- a regular O atom near the interface of amorphous Al2O3 on bixbyite In2O3(001), 5.2 Å into the amorphous Al2O3 from interface 1, total charge +1, reaction: among the atoms of O-H, a step that breaks Al-O, Al-O and O-H and forms In-O, Al-O, Al-O, Al-O and O-H: DFT (r2SCAN) (remark: one path at one site in one model; a more direct path may be much lower; only H's modes are counted; not checked against measurements) ΔZPE of the forward barrier for H -0.146 eV, ZPE correction to the forward barrier (D) -0.103 eV, zero-point energy correction to the reverse barrier for hydrogen -0.127 eV, change in reverse barrier height due to zero-point energy, D case -0.090 eV, ΔE_ZPE (reaction, H) -0.018 eV, zero-point energy contribution to ΔE of reaction, with deuterium -0.013 eV
- oxygen monovacancy in the near-interface region of nitrogen-incorporated SiO2 on the 4H-SiC polar faces, 0.4 Å into the amorphous SiO2 from interface 1, the Si face, (0001), of 4H-SiC against nitrided SiO2, total charge 0, reaction: Si-Si + H2O → Si-OH + H-Si: DFT (r2SCAN) (remark: one path at one site in one model; may include a change elsewhere in the stack; an end point may not be fully relaxed; only H's modes are counted, with one too many at the saddle; not checked against measurements) ΔZPE of the forward barrier for H -0.108 eV, ZPE correction to the forward barrier (D) -0.076 eV, zero-point energy correction to the reverse barrier for hydrogen -0.028 eV, change in reverse barrier height due to zero-point energy, D case -0.020 eV, ΔE_ZPE (reaction, H) -0.080 eV, zero-point energy contribution to ΔE of reaction, with deuterium -0.056 eV
- an N vacancy near the interface of Si3N4 on the polar faces of GaN, 3.4 Å into the amorphous Si3N4 from interface 1, the Ga face, (0001), of GaN against Si3N4, total charge +1, reaction: the N vacancy + H2 → 2 H on its cations: DFT (r2SCAN) (remark: one path at one site in one model; only H's modes are counted; not checked against measurements) ΔZPE of the forward barrier for H 0.006 eV, ZPE correction to the forward barrier (D) 0.004 eV, zero-point energy correction to the reverse barrier for hydrogen -0.056 eV, change in reverse barrier height due to zero-point energy, D case -0.040 eV, ΔE_ZPE (reaction, H) 0.062 eV, zero-point energy contribution to ΔE of reaction, with deuterium 0.044 eV
- an O vacancy near the interface of amorphous Al2O3 on amorphous In3GaZn2O8, 1.7 Å into the amorphous In3GaZn2O8 from interface 2, total charge +1, reaction: H in the O vacancy → the vacancy + H on a nearby anion: DFT (r2SCAN) (remark: one path at one site in one model; only H's modes are counted; not checked against measurements) ΔZPE of the forward barrier for H -0.061 eV, ZPE correction to the forward barrier (D) -0.043 eV, zero-point energy correction to the reverse barrier for hydrogen -0.174 eV, change in reverse barrier height due to zero-point energy, D case -0.123 eV, ΔE_ZPE (reaction, H) 0.113 eV, zero-point energy contribution to ΔE of reaction, with deuterium 0.080 eV
- regular Ga–O bond near the interface between amorphous InGaZnO4 and amorphous Al2O3 on top of it, 2.3 Å into the amorphous InGaZnO4 from interface 1, total charge 0, reaction: among the atoms of Ga-O + HF, a step that breaks Ga-O and O-H and forms O-H: DFT (r2SCAN) (remark: one path at one site in one model; a more direct path may be much lower; only H's modes are counted; not checked against measurements) ΔZPE of the forward barrier for H -0.066 eV, ZPE correction to the forward barrier (D) -0.047 eV, zero-point energy correction to the reverse barrier for hydrogen -0.063 eV, change in reverse barrier height due to zero-point energy, D case -0.045 eV, ΔE_ZPE (reaction, H) -0.003 eV, zero-point energy contribution to ΔE of reaction, with deuterium -0.002 eV
- O vacancy near the amorphous HfO2/amorphous In3GaZn2O8 interface, 0.5 Å into the amorphous In3GaZn2O8 from interface 1, total charge 0, reaction: the O vacancy + H2 → 2 H on its cations: DFT (r2SCAN) (remark: one path at one site in one model; only H's modes are counted; not checked against measurements) ΔZPE of the forward barrier for H -0.142 eV, ZPE correction to the forward barrier (D) -0.101 eV, zero-point energy correction to the reverse barrier for hydrogen -0.083 eV, change in reverse barrier height due to zero-point energy, D case -0.058 eV, ΔE_ZPE (reaction, H) -0.060 eV, zero-point energy contribution to ΔE of reaction, with deuterium -0.042 eV
- O vacancy near the interface of La-doped HfO2/SiO2 on Si(001), 0.2 Å into the amorphous HfO2 from interface 2, the first interface of SiO2 with HfO2, total charge +1, reaction: H in the O vacancy → the vacancy + H on a nearby anion: DFT (r2SCAN) (remark: one path at one site in one model; only H's modes are counted; not checked against measurements) ΔZPE of the forward barrier for H -0.092 eV, ZPE correction to the forward barrier (D) -0.065 eV, zero-point energy correction to the reverse barrier for hydrogen -0.140 eV, change in reverse barrier height due to zero-point energy, D case -0.099 eV, ΔE_ZPE (reaction, H) 0.049 eV, zero-point energy contribution to ΔE of reaction, with deuterium 0.034 eV
- a Si dangling bond (backed by three O) near the interface of SiO2 on Si0.75Ge0.25(110) strained to Si, 4.3 Å into the amorphous SiO2 from interface 2, total charge +1, reaction: Si-H + H on an anion → bare Si + H2: DFT (r2SCAN) (remark: one path at one site in one model; only H's modes are counted; the same calculation in HSE06 missed its lab check) ΔZPE of the forward barrier for H -0.147 eV, ZPE correction to the forward barrier (D) -0.104 eV, zero-point energy correction to the reverse barrier for hydrogen -0.027 eV, change in reverse barrier height due to zero-point energy, D case -0.019 eV, ΔE_ZPE (reaction, H) -0.120 eV, zero-point energy contribution to ΔE of reaction, with deuterium -0.085 eV